Simulation summary

Ru2Al3 in I4/mmm, V on Ru's site
functional: PBEsol on r²SCAN geometries
remark: not checked against measurements
solution energy (against bulk V and bulk Ru): 1.45 eV

TiAlN2 in I4_1/amd, tetragonal, P bound to the N vacancy, P at N vacancy, 3 Al and 3 Ti neighbours, vacancy formation included, P from PH3 releasing H2, elemental N reference
functional: r2SCAN meta-GGA
remark: not checked against measurements
solution energy (without zero-point energy): 5.46 eV
solution energy (with zero-point energy): 5.31 eV

W interstitial in a-Al3O3N, q = +3, midgap Fermi level, mean over the most stable site in each supercell
functional: HSE06 on r²SCAN geometries
remark: not checked against measurements; a learned potential made the glass
solution energy (against a free W atom): -4.28 eV

W in Pm-3n, interstitial Rh
functional: RPBE on r²SCAN geometries
remark: not checked against measurements
solution energy (against bulk Rh): 6.33 eV

ZrSi2 in Cmcm, Mg on Si's site, the lowest of the inequivalent sites, rich limits set by the pure elements or spontaneous vacancies, ignoring other compounds
functional: optB86b-vdW on r²SCAN geometries
remark: not checked against measurements
solution energy (Zr-rich, Mg from bulk Mg): -0.39 eV
solution energy (Si-rich, Mg from bulk Mg): 0.61 eV

VN in P-6m2, hexagonal, Sn incorporated on the vanadium sublattice, Δμ_i ≤ 0 and vacancy E_f ≥ 0 as the only bounds on the rich limits, no limits from other compounds
functional: r2SCAN meta-GGA
remark: not checked against measurements
solution energy (V-rich, Sn from bulk Sn): 6.81 eV
solution energy (N-rich, Sn from bulk Sn): 4.10 eV

ZrC in Fm-3m, cubic, Ir incorporated on the C sublattice
functional: optB86b-vdW on r²SCAN geometries
remark: not checked against measurements
solution energy (against bulk Ir and diamond): 4.97 eV

Ge interstitial in a-Si4O5N2, q = +1, midgap Fermi level, mean over the most stable site in each supercell
functional: r²SCAN+rVV10 on r²SCAN geometries
remark: not checked against measurements; a learned potential made the glass; charge or spin leaves the guest in some cells
solution energy (against bulk Ge): 1.78 eV
solution energy (against a free Ge atom): -2.28 eV

ScAl in Pm-3m, cubic, Na incorporated on the Al sublattice
functional: PBEsol on r²SCAN geometries
remark: not checked against measurements
solution energy (against bulk Na and bulk Al): 1.90 eV

Pt in Fm-3m, cubic, one helium atom captured by a single vacancy, 12 Pt neighboring He, counting the cost of forming the vacancy, relative to gas-phase He
functional: RPBE on rescaled r²SCAN geometries
remark: not checked against measurements; run without spin, though r2SCAN would give the crystal moments
solution energy (without zero-point energy): 1.91 eV
solution energy (with zero-point energy from r2SCAN): 2.00 eV

WN in Pm-3m, cubic, In incorporated on the N sublattice
functional: RPBE on r²SCAN geometries
remark: not checked against measurements
solution energy (against bulk In and N2): 5.25 eV

Ti2N in P4_2/mnm, tetragonal, Zn in an interstitial position
functional: optB86b-vdW on r²SCAN geometries
remark: not checked against measurements
solution energy (against bulk Zn): 3.69 eV

Ta2C in P-3m1, trigonal, Pt incorporated on the C sublattice, Δμ_i ≤ 0 and vacancy E_f ≥ 0 as the only bounds on the rich limits, no limits from other compounds
functional: optB86b-vdW on r²SCAN geometries
remark: not checked against measurements
solution energy (Ta-rich, Pt from bulk Pt): 4.33 eV
solution energy (C-rich, Pt from bulk Pt): 6.32 eV

IrO2 in P4_2/mnm, tetragonal, Hf incorporated on the Ir sublattice, Δμ_i ≤ 0 and vacancy E_f ≥ 0 as the only bounds on the rich limits, no limits from other compounds
functional: r2SCAN meta-GGA
remark: not checked against measurements
solution energy (Ir-rich, Hf from bulk Hf): -7.37 eV
solution energy (O-rich, Hf from bulk Hf): -10.23 eV

Nb4N3 in I4/mmm, tetragonal, Pt in an interstitial position
functional: RPBE on r²SCAN geometries
remark: not checked against measurements
solution energy (against bulk Pt): 3.80 eV

Re interstitial in a-Ta2N, initially placed in the largest voids and relaxed, averaged over sites
functional: r2SCAN meta-GGA
remark: not checked against measurements; a learned potential made the glass
solution energy (against bulk Re): 0.67 eV

an extra Mo atom in amorphous Y2Si2O7, charge +4, Fermi level at mid-gap, mean over cells' lowest sites
functional: r²SCAN+rVV10 on r²SCAN geometries
remark: not checked against measurements; a learned potential made the glass
solution energy (against bulk Mo): 3.14 eV
solution energy (against a free Mo atom): -2.84 eV

Zn interstitial in a-W2C, initially placed in the largest voids and relaxed, averaged over sites
functional: RPBE on r²SCAN geometries
remark: not checked against measurements; a learned potential made the glass; the glass settled further at some sites
solution energy (against bulk Zn): 1.28 eV

NbC in Fm-3m, cubic, Ge incorporated on the C sublattice
functional: PBEsol on r²SCAN geometries
remark: not checked against measurements; the ideal crystal is unstable in this method
solution energy (against bulk Ge and diamond): 3.47 eV

NbAl3 in I4/mmm, tetragonal, Ir incorporated on the Nb sublattice
functional: r2SCAN meta-GGA
remark: not checked against measurements
solution energy (against bulk Ir and bulk Nb): 0.62 eV

B interstitial in a-Cu50Ta50, initially placed in the largest voids and relaxed, averaged over sites
functional: PBEsol on r²SCAN geometries
remark: not checked against measurements; a learned potential made the glass
solution energy (against bulk B): -0.59 eV
solution energy at the easiest hop's saddle (against bulk B): 0.32 eV

MoP in P-6m2, hexagonal, Cl bound to the P vacancy, Cl with 6 Mo and 2 P neighbors, incl. vacancy formation, μ_Cl from HCl with H2 released, μ_P from pure P
functional: RPBE on rescaled r²SCAN geometries
remark: not checked against measurements
solution energy (without zero-point energy): 4.36 eV
solution energy (with zero-point energy from r2SCAN): 4.36 eV

Ta4N3 in I4/mmm, Sn on N's site, vacancy-ordered rock-salt structure, the lowest of the inequivalent sites
functional: PBEsol on r²SCAN geometries
remark: not checked against measurements
solution energy (against bulk Sn and N2): 10.56 eV

Rh interstitial in a-GeSe, q = -1, midgap Fermi level, mean over the most stable site in each supercell
functional: HSE06 on r²SCAN geometries
remark: not checked against measurements; a learned potential made the glass; charge or spin leaves the guest in some cells
solution energy (against a free Rh atom): -5.43 eV